DFT results

| formula | symmetry | system | theory | remark | result |
|---|---|---|---|---|---|
| rhombohedral PdAu2Sn3 | R-3c, no. 167 | - | DFT (PBEsol) | - | density of states within about 0.4 eV of the Fermi energy 0.372 states/eV per atom |
| TiMoAl6 | P4/mmm | Ge substituting for Al (next to 8 Al and 4 Ti), 1 in 24 | SCAN | - | density of states within about 0.4 eV of the Fermi energy 0.326 states/eV per atom |
| orthorhombic Cu2ZnSnSe2Te2 | Fmm2, no. 42 | - | r2SCAN meta-GGA | doubtful: the average over energy may be far from the value at the Fermi level itself, and can even change the other way | density of states within about 0.4 eV of the Fermi energy 0.144 states/eV per atom |
| orthorhombic Ga4NPAs2 | Amm2, no. 38 | neutral arsenic antisite on the gallium site (next to 2 As and 2 P), 32-atom cell | DFT (PBEsol) | - | density of states within about 0.4 eV of the Fermi energy 0.087 states/eV per atom |
| Ta2TiPt2Se10 | Cm | - | v2-sregTM | - | density of states within about 0.4 eV of the Fermi energy 0.337 states/eV per atom |
| orthorhombic URuB4 | Cmmm, no. 65 | neutral missing boron atom (site 2 of 3), 24-atom cell | DFT (PBEsol) | - | density of states within about 0.4 eV of the Fermi energy 0.932 states/eV per atom; spin polarisation of the electronic states near the Fermi level 23.36 %; total magnetization of the cell 2.759 μB; largest local spin magnetic moment μ_spin 0.581 μB |
| Hf3Zr3C4N2 | P-3m1 | neutral C-on-N antisite, 36-atom cell | r2SCAN meta-GGA | - | density of states within about 0.4 eV of the Fermi energy 0.165 states/eV per atom |
| orthorhombic LaCu10In | Pmmm, no. 47 | neutral missing copper atom (site 4 of 5), 24-atom cell | optB88-vdW | - | density of states within about 0.4 eV of the Fermi energy 0.413 states/eV per atom |
| Sr4Bi2Sb | I-42d | Si substituting for Sb, 1 in 4 | r2SCAN meta-GGA | - | density of states within about 0.4 eV of the Fermi energy 0.720 states/eV per atom |
| tetragonal K2TiSnO6 | P4mm, no. 99 | substitutional zirconium on the titanium site, 1 in 4 | DFT (PBEsol) | doubtful: the cells may be in different spin or electronic states, so their differences needn't come from the stated change | density of states within about 0.4 eV of the Fermi energy 0.759 states/eV per atom; spin polarisation of the electronic states near the Fermi level 12.21 %; total magnetization of the cell 0.504 μB; largest local spin magnetic moment μ_spin 0.467 μB |
| HfCoAl2 | P4/mmm | neutral Co vacancy, 32-atom cell | r2SCAN meta-GGA | doubtful | density of states within about 0.4 eV of the Fermi energy 0.522 states/eV per atom; spin polarisation of the electronic states near the Fermi level -15.12 %; total magnetization of the cell 4.128 μB; largest local spin magnetic moment μ_spin 0.911 μB |
| rhombohedral Ca4Mg3 | R-3, no. 148 | neutral missing calcium atom (next to 2 Ca and 6 Mg), 28-atom cell | r2SCAN meta-GGA | - | density of states within about 0.4 eV of the Fermi energy 0.851 states/eV per atom |
| hexagonal Sc2TeSe | P63/mmc, no. 194 | substitutional sulfur on the tellurium site, 1 in 8 | OFR2 | - | density of states within about 0.4 eV of the Fermi energy 0.504 states/eV per atom |
| orthorhombic molybdenum hemicarbide | - | substitutional chlorine on the carbon site, 1 in 8 | DFT (PBEsol) | - | density of states within about 0.4 eV of the Fermi energy 0.593 states/eV per atom |
| trigonal B3N2As | P3m1, no. 156 | substitutional germanium on the arsenic site (site 2 of 2), 1 in 8 | r2SCAN+SOC | - | density of states within about 0.4 eV of the Fermi energy 0.074 states/eV per atom |
| tetragonal La2Pd4AuSb3 | P-4m2, no. 115 | neutral antimony self-interstitial, 30-atom cell | DFT (PBEsol) | - | density of states within about 0.4 eV of the Fermi energy 0.457 states/eV per atom |